the reaction NH3* + F* → NH2* + HF* on Ir(211) precovered with 12.8 F per nm², 1.09 nm² cell; harmonic transition-state theory on RPBE//rev-vdW-DF2 (remark: the layer rearranges into a higher form than its reference, and a lower one may exist); log10 of the forward rate constant in s⁻¹ at 200 °C, per site at unit coverages -3.0; log10 of the forward rate constant in s⁻¹ at 300 °C, per site at unit coverages 0.0; log10 of the forward rate constant in s⁻¹ at 400 °C, per site at unit coverages 2.0
the reaction Rh(CH2CHCH2)(CO)2* + O* → Rh(CH2CHCH2)(CO)* + CO2* on Rh(211) precovered with 7.5 O per nm², 1.07 nm² cell; harmonic transition-state theory on optB88-vdW//rev-vdW-DF2 (remark: the same calculation in rev-vdW-DF2 missed its lab check on clean surfaces' barriers; the layer rearranges into a higher form than its reference, and a lower one may exist; the barrier may be too low, as DFT didn't follow the whole path; DFT didn't follow the whole path; may be too fast, as any rise to the separated fragments isn't counted); log10 of the forward rate constant in s⁻¹ at 200 °C, per site at unit coverages -1.0; log10 of the forward rate constant in s⁻¹ at 300 °C, per site at unit coverages 1.5; log10 of the forward rate constant in s⁻¹ at 400 °C, per site at unit coverages 3.2
loss of one O atom from adsorbed HCOOH to the Mo(110) surface, leaving CHOH* and O*, at a PF$_{3}$ precoverage of 3.6 per nm², surface cell area 1.12 nm²; harmonic transition-state theory on RPBE//rev-vdW-DF2; log₁₀ of the forward rate constant k$_{f}$ (s⁻¹) at 200 °C 10.4; log₁₀ of the forward rate constant k$_{f}$ (s⁻¹) at 300 °C 10.9; log₁₀ of the forward rate constant k$_{f}$ (s⁻¹) at 400 °C 11.3; log10 of the backward rate constant in site⁻¹ s⁻¹ at 300 °C and unit coverages -2.8
the reaction (CH3)2NNH2* → CH3N(CH2)NH2* + H* on Ru(0001) precovered with 1.9 (Cp) per nm², 1.59 nm² cell; harmonic transition-state theory on optB88-vdW//rev-vdW-DF2 (remark: the same calculation in rev-vdW-DF2 missed its lab check on clean surfaces' barriers; may be too fast, as any rise to the separated fragments isn't counted); log₁₀ of the forward rate constant k$_{f}$ (s⁻¹) at 200 °C 5.8; log₁₀ of the forward rate constant k$_{f}$ (s⁻¹) at 300 °C 7.0; log₁₀ of the forward rate constant k$_{f}$ (s⁻¹) at 400 °C 7.8